double perovskite LiO6OsPr2 was studied in DFT (r2SCAN), where its mean electron effective mass equals 3.10 electron masses.